Calculated properties

Compound  Space group  Case  Functional  ⁹Be Fermi contact parameter [MHz]  Axial component b of the beryllium-9 hyperfine tensor (A∥ = A$_{iso}$ + 2b) [MHz]  ⁹Be quadrupole coupling constant [MHz]  Spin density integrated over the atom's Voronoi cell [electrons]
wurtzite GaN  P63mc  Be on Ga's site next to a vacancy of Ga, charge -1, spin 3/2, about C1 symmetry, nucleus: Be with 4 N at 1.76 to 1.82 Å, part of the defect, 1.76 Å from the atom with the most spin  DD-PBE0 on HSE06 geometries  1.42  -0.38  -0.14  -0.004